Calculated properties

r2SCAN ΔSCF on r2SCAN+rVV10 geometries gives an O atom (in C9H24HfN3O3; bonded to H and O; donating an H bond to O) of the adsorbed product of the step O-Hf(NEtMe)3* + O3 → O-Hf(NEtMe)2(NMeCHMe-OOOH)* (earlier: Hf(NEtMe)4 binds at O-H and loses NEtMe as HNEtMe) on monoclinic HfO2(-111) hydroxylated to 2.3 bridged and 2.3 terminal OH groups/nm² (at a coverage of 0.76/nm²) (remark: its lab check passed, but had no case like this; the product may have lower forms; less sure, as electrons probably drifted into a level that the hole pulls down) an EB(O 1s) (adsorbate-free surface E_vac = 0, calibrated to one experimental line) of 539.03 eV, a XPS chemical shift of O 1s from the substrate component of 3.83 eV and a final-state component of the O 1s CLS (referenced to the substrate line) of 0.83 eV.

PBEsol ΔSCF on r2SCAN+rVV10 geometries predicts that a surface O atom (bonded to 2 Si, and to Al of the adsorbate; 1.0 Å below the adsorbate-free surface's top heavy atom) beside intact adsorbed AlMe2(OiPr) on amorphous SiO2 with 4.1 OH per nm² (coverage 0.69 per nm²) (remark: its lab check passed, but had no case like this; one small patch, and a learned potential made the glass; the surface is metastable, as it has a lower form; at best metastable, as a reacted form is lower) has an EB(O 1s) (adsorbate-free surface E_vac = 0, calibrated to one experimental line) of 537.71 eV and a XPS chemical shift of O 1s from the substrate component of -0.45 eV.